DFT results

Crystal	System	Method	Remark	Magnetic moment (q = -1) [μB]
m-HfO2	lanthanum–calcium complex (La_Hf–Ca_Hf)	HSE06	the host may rearrange around Ca_Hf–La_Hf(-1)	0